DFT results

Crystal	Symmetry	System	Functional	Remark	Electron affinity [eV]	experiment
ordered Ge₀.₂Si₀.₈	No. 12	(001) surface plane, 8.3 Å film, hydrogen-capped	DFT-LDA	-	3.76	-
tetragonal strontium titanate	-	(100) surface plane, 5.6 Å film	HSE06 hybrid DFT	-	1.77	SrTiO3 (Pm-3m): electron affinity 3.9 eV
Ga₂InP₂As	No. 44	(100) surface plane, 8.1 Å film	HSE06@PBE	-	3.60	-
indium(I) iodide	No. 63	2D sheet, 3 layers	r2SCAN+rVV10	-	3.16	-
nickel bromide	No. 166	2D sheet, 2 layers	PBE+D3(BJ)	-	5.22	-
NaBiS2	R-3m	(11-20) surface, 8.1 Å film	HSE06 hybrid DFT	-	2.76	-
boron phosphide	-	(110)-oriented slab, about 10 Å thick	DFT (PBEsol)	-	5.17	-
Al₂InSb₃	No. 44	(100) surface plane, 4.4 Å film	r2SCAN meta-GGA	-	3.61	-
cesium chloride	-	(110)-oriented slab, about 14 Å thick, with I for the outermost Cl	DFT (PBE)	-	1.84	-
Sr₂OS	No. 166	(112̄0) surface plane, 7.9 Å film	HSE06@PBE	-	1.78	-
germanium telluride	-	(112̄0)-oriented slab, about 10 Å thick, with Pb for the outermost Ge	r2SCAN meta-GGA	-	3.69	-
silicon nitride	-	(0001)-oriented slab, about 7 Å thick, with As for the outermost N	DFT (PBE)	-	4.06	-
wurtzite aluminum phosphide	No. 186	(112̄0) surface plane, 3.9 Å film	DFT-LDA	-	3.98	-
ordered LiTa₀.₅Nb₀.₅N₂	No. 12	(010) surface plane, 7.6 Å film	DFT-LDA	-	4.13	-
ordered GaTe₀.₅Se₀.₅	-	2D sheet	r2SCAN meta-GGA	doubtful	4.04	-
wurtzite magnesium selenide	-	(112̄0) surface plane, 8.4 Å film	DFT-LDA	-	3.80	-
ordered Mg₀.₅Zn₀.₅Se	No. 160	(112̄0) surface plane, 6.1 Å film	DFT (PBEsol)	-	3.55	-
Si₂CGe	No. 31	(100) surface plane, 8.4 Å film	DFT-LDA	-	4.66	-
InAlO3	R3c	(11-20) surface, 10.4 Å film	HSE06@PBE	-	4.64	-
silicon	No. 12	(001) surface plane, 20.4 Å film, hydrogen-capped	DFT (PBE)	-	3.90	-
chalcopyrite copper aluminum ditelluride	-	(110) surface plane, 8.5 Å film	HSE06 hybrid DFT	-	4.01	-
corundum-type indium oxide	No. 167	(0001) surface plane, 7.3 Å film	DFT (PBEsol)	-	5.14	In2O3 (Ia-3): electron affinity 4.5 eV
rhombohedral aluminum carbide	-	(112̄0) surface plane, 5.0 Å film	DFT-LDA	-	4.56	-
ordered In₀.₅Ga₀.₅N	No. 31	(100) surface plane, 10.2 Å film	SCAN	-	4.69	-